LuLaSe3 [P21/m, #11] | MACE-MPA-0+D3(BJ) (machine-learned potential) (remark: doubtful: it relaxed to a cell whose proportions differ from the given one's by over 8%) | Hill-averaged shear modulus GH: 22.17 GPa | E_VRH: 57.18 GPa | ν_VRH: 0.289 | longitudinal wave velocity of the polycrystalline aggregate: 3.358 km s⁻¹ | speed of sound (shear waves, polycrystal): 1.828 km s⁻¹ | θD^el: 201.0 K
TiZrGe4O12 [C2, #5] | rigid-ion Morse (force field) | Hill-averaged shear modulus GH: 59.54 GPa | E_VRH: 151.6 GPa | ν_VRH: 0.273 | longitudinal wave velocity of the polycrystalline aggregate: 6.708 km s⁻¹ | speed of sound (shear waves, polycrystal): 3.747 km s⁻¹ | θD^el: 521.3 K
In2PSb [P-4m2, #115] | PBEsol | Hill-averaged shear modulus GH: 24.55 GPa | E_VRH: 63.71 GPa | elastic tensor component C11: 90.90 GPa | elastic tensor component C12: 25.12 GPa | elastic tensor component C13: 41.07 GPa | elastic tensor component C33: 75.58 GPa
ZnHgCd3Te5 [Cm, #8] | MACE-MPA-0 (machine-learned potential) | Hill-averaged shear modulus GH: 13.71 GPa | E_VRH: 36.48 GPa | ν_VRH: 0.331 | longitudinal wave velocity of the polycrystalline aggregate: 3.047 km s⁻¹ | speed of sound (shear waves, polycrystal): 1.532 km s⁻¹ | θD^el: 155.9 K